Calculated properties

| Crystal | Space group | Functional | Computed E_gap [eV] |
|---|---|---|---|
| Ta6NiAl | Pm-3 | HSEsol | 0.00 |